crystal  case  method  remark  Ir-C distance in the transition state (breaking bond) [Å]  magnitude of the transition state's imaginary frequency (rigid slab) [cm-1]  net Bader charge on the adsorbate in the transition state [e]  zero-point correction to the forward barrier [eV]
reaction Ir(MeCp)(cod)* → Ir(MeCp)* + cod* on Ir(111) precovered with 0.6 (MeCp) per nm²  1.61 nm² cell, cod: 1,5-cyclooctadiene  rev-vdW-DF2  DFT didn't follow the whole path  2.29  168  0.39  -0.16